Calculated properties

We ran DFT (PBEsol) on RuVO4 (Cmmm) (-1% biaxial strain in the (001) plane) and found that its lattice parameter a is 6.455 Å, its b is 6.555 Å, its cell parameter along the c axis is 2.778 Å, its ρ_calc is 6.104 g/cm3, its mean distance to the closest neighbouring atom is 1.891 Å and its shortest center-to-vertex distance in the V coordination polyhedron is 1.874 Å.

When ordered TiSi₀.₅Ge₀.₅ (Pmmm) (-1.5% equibiaxial strain in (001)) is calculated with DFT (PBEsol), the lattice parameter a is 3.573 Å, the b is 3.716 Å, the cell parameter along the c axis is 4.437 Å, the ρ_calc is 5.538 g/cm3, the mean distance to the closest neighbouring atom is 2.577 Å and the shortest center-to-vertex distance in the Si coordination polyhedron is 2.577 Å.